Sr₄CdTl₃(116) slab (I4/mmm); r2SCAN+rVV10 (remark: perhaps lowered by a distortion); surface energy σ: 0.76 J/m²
YNiIr₂Si₂ (Imma); r2SCAN; volume: 15.1 Å³/atom